Calculated properties

melt-quenched amorphous InGaZnO4 (quench rate 3 K/ps), In atom (bonded to 6 O; to 5 O without the defect; 3.24 Å from the defect) at interstitial H (charge -1; as H on metal; nearest metals Ga at 1.7 Å, Zn at 1.8 Å, Ga at 2.5 Å, In at 2.9 Å and In at 3.2 Å) by DFT (r2SCAN) (remark: not checked against measurements; a learned potential made the glass; usually not the lowest form at this charge; without the cell's charged background, about 0.2 eV higher per unit of positive charge; with the core hole its sign may differ) => initial-state In 1s binding-energy shift (relative to its element's mean in the defect-free film) -0.17 eV, initial-state In 1s binding-energy shift (relative to the same atom without the defect) 0.09 eV